First-principles data

When Cr hopping between interstitial positions in nickel disilicide (space group #225) is calculated with RPBE on r2SCAN geometries (remark: not checked against measurements), the barrier to long-range 3D migration is 4.21 eV and the highest saddle-point energy along the Cr diffusion path relative to bulk Cr is 4.20 eV.

We ran rev-vdW-DF2 on CH$_3$CHOH* on dmpd-precovered Ru(0001) (1.3 dmpd/nm²) (1.59 nm² cell, dmpd: 2,4-dimethylpentadienyl) (remark: this method missed its lab check on clean surfaces) and found that its formation energy referenced to gas-phase CH$_4$, H$_2$O and H$_2$ is 1.36 eV.

We ran r2SCAN on Ge segregant at the N-terminated Ru(0001)/TiN(111) coincidence interface (substitutional on Ru (0.8 Å from the interface plane, one solute per 1.01 nm²), 16:13 commensurate cells, misorientation 13.9°, TiN strains 0.3% and 0.3%) (remark: not checked against measurements; an idealized interface, with no sites tried inside the TiN) and found that its segregation energy ΔE$_{seg}$ from a bulk Ru substitutional site (negative if bound) is -0.07 eV.

We ran RPBE on the P$_\text{i}$ defect in cobalt metal (space group #225) (ferromagnetic, p(P2) = 1 bar, assuming no compound formation) (remark: not checked against measurements) and found that its log10 of the phosphorus solubility (atoms per host atom) at 100 °C is -14.0, its log10 of the phosphorus solubility (atoms per host atom) at 400 °C is -9.6 and its log10 of the phosphorus solubility (atoms per host atom) at 800 °C is -7.5.

We ran rev-vdW-DF2 on the band of the O-H stretch of weakly hydrogen-bonded OH bonded to two Hf (one mode per cell) at the reacting site after the step O-H* + MoO2Cl2 → O-MoO2Cl* + HCl on hydroxylated (001) surface of monoclinic HfO$_2$ with 7.6 bridging OH groups per nm² (computational cell 1.1 nm² in area) (remark: the product may have lower forms) and found that its average interatomic distance in the bonds that stretch is 0.975 Å.

When a Si atom (in Cl3Si; bonded to 3 Cl, and to 3 Pd of the surface) of reacted Si2Cl6 (split into Cl3Si (on Pd), 2 × Cl (on Pd) and ClSi (on Pd)) on clean (111) surface of palladium (coverage = 0.95/nm2) is calculated with r2SCAN ΔSCF on r2SCAN+rVV10 geometries (remark: its lab check passed, but had no case like this; other products may be lower), the Si 2p3/2 binding energy (referenced to the Fermi level, calibrated to one measured line) is 101.08 eV.

We ran PBEsol on B substituting for Si at the metastable form of the coincidence interface of Si-terminated NiSi2(111) with N-terminated TiN(111) (one solute atom per 0.88 nm², matched at 7:12 surface cells, rotated by 10.9°, TiN strained by -2.8% and -2.8%) (remark: not checked against measurements; an idealized interface, with no sites tried inside the TiN; the clean interface may be only metastable; the solute relaxes over 1 Å off that site) and found that its lowest segregation energy, referenced to a substitutional site in bulk NiSi$_2$ (negative values favour segregation) is -1.48 eV.

We ran HSE06 on the B$_\text{Al}$-Va$_\text{N}$ associate in aluminium nitride (charge 0, spin 1/2, about Cs symmetry, nucleus: B with 3 N at 1.60 to 1.62 Å, part of the defect and with the most spin) (remark: in a test radical the isotropic part was over 25% off the all-electron value) and found that its A(¹¹B) principal value (smallest in magnitude) is 173 MHz, its intermediate-magnitude principal value of the ¹¹B hyperfine tensor is 174 MHz, its largest-magnitude principal value of A(¹¹B) is 265 MHz and its core-polarization contribution to the ¹¹B isotropic hyperfine coupling constant is -39.1 MHz.

We ran harmonic transition-state theory on optB88-vdW//rev-vdW-DF2 on the MoSi$_2$(110) surface step SiBrI$_3$(a) → SiI$_3$(a) + Br(a) (tetragonal phase, Mo/Si-terminated) (remark: the same calculation in rev-vdW-DF2 missed its lab check on barriers; the barrier may be too low, as DFT didn't follow the whole path) and found that its 200 °C forward rate constant, log10(k/s⁻¹) is 8.7, its 300 °C forward rate constant, log10(k/s⁻¹) is 9.4, its 400 °C forward rate constant, log10(k/s⁻¹) is 9.9, its log10(k$_{rev}$/s⁻¹) at 300 °C, per site at unit coverages is 3.4 and its log10 of the reaction probability per gas-surface collision at 300 °C is 0.0.

When a free-standing (110) slab, 0.62 nm thick, of Al$_2$Sc intermetallic (space group #227) (5 atomic planes, both outermost planes Al, [1$\bar{1}$0] transport at 300 K, from projections onto atom-centered spheres) is calculated with r2SCAN (remark: magnetic here, unlike the bulk, perhaps spuriously; functionals differ widely on its moments), the proportion of the total ballistic conductance G$_{bal}$ in atomic plane 1 from the top (a plane of aluminum) is 6.2 %, the proportion of the total ballistic conductance G$_{bal}$ on the Al and Sc atoms of plane 2 from the top is 42.1 % and the proportion of the total ballistic conductance G$_{bal}$ in atomic plane 3 from the top (a plane of aluminum) is 3.4 %.

We ran r2SCAN on an O atom (bonded to 1 Ga and 3 Zn; 3.28 Å from the defect) at an O vacancy (charge 0; the missing O was bonded to 3 Zn; nearest metals Zn at 1.6 Å, Zn at 1.7 Å, Zn at 2.1 Å, Zn at 3.0 Å and Zn at 3.0 Å) in amorphous In-Ga-Zn oxide (In:Ga:Zn = 1:1:4) (remark: such values missed their lab check; a learned potential made the glass) and found that its C_Q(¹⁷O) is 3.57 MHz and its quadrupolar asymmetry parameter η$_Q$ is 0.53.

We ran r2SCAN+rVV10 on Br/Al(100) with 6.3 Br atoms nm⁻² adsorbed on the originally clean surface (periodic surface cell, 1.27 nm² in area) (remark: a rebuilt layer, which a real surface needn't reach; from a provisional projection) and found that its ICOHP prior to modification, averaged over the intact Al–Al back bonds of a lifted surface Al that ends up bound to 1 added Br is -2.58 eV and its ⟨ICOHP⟩ of intact backbonds to Al after modification (lifted surface Al bound to 1 added Br) is -2.70 eV.

When an In atom (with a share of the trapped electrons; neighbours O at 2.12, 2.32, 2.41, 2.41, 2.53 and 2.64 Å; nearest metal In at 2.87 Å; 2.83 Å from the defect) at interstitial H (charge -1; as a hydroxyl; nearest metals In at 2.5 Å, In at 2.5 Å, Zn at 2.5 Å, In at 2.8 Å and In at 3.0 Å) in amorphous In-Ga-Zn oxide (In:Ga:Zn = 4:1:1) is calculated with r2SCAN ΔSCF (remark: not checked against measurements; a learned potential made the glass; metals trap two of the electrons, and in HSE06 such forms are almost never as stable as charge +1; includes a lasting rearrangement of the glass; without the cell's charged background, about 0.2 eV higher per unit of positive charge), the ΔE$_B$(In 3d) with respect to the pristine-film In average is 0.09 eV.

When the reaction Si-H + H2S → Si-SH + H2 of one molecule with one Si-H bond in amorphous hydrogenated silicon with 10 at.% hydrogen content (simulated as H$_{12}$Si$_{108}$) (at one 1.49 Å bond picked as typical, with the attacked Si bonded to 2 H and 2 Si, and the leaving H to 1 Si, with the molecule beside it, before it reacts) is calculated with r2SCAN+rVV10 (remark: a learned potential made the glass), the d(Si–H) between the attacked and leaving atoms is 1.48 Å, the internuclear distance r between the attacked silicon and the sulfur of the attacking molecule is 3.48 Å, the d(S_molecule–H_transferred) is 1.35 Å and the distance between the leaving H and the transferred H is 2.14 Å.

We ran HSE06 on a Si atom (bonded to 1 N at 1.71 Å and 3 Si at 2.30 to 2.39 Å; bonded to the added N; 0.8 Å into the Si from the interface) at a Si dangling bond (backed by three Si, a centre of the Pb family) with added NH2 (charge 0; 0.1 Å into the amorphous SiO2 from the interface) in a stack of SiO$_2$/Si(001) stack (structure 3) (remark: one small model of the interface) and found that its ground-state intrinsic atomic orbital charge q$_{IAO}$ of Si is 0.43 e.

When the gas-phase dissociative ionization e⁻ + YCp2Br → YCp2 + Br⁺ + 2 e⁻ is calculated with PBE0-D3(BJ)//ωB97X-D3(BJ) (remark: not checked against measurements), the E$_{th}$ (thermochemical, 0 K) is 16.62 eV.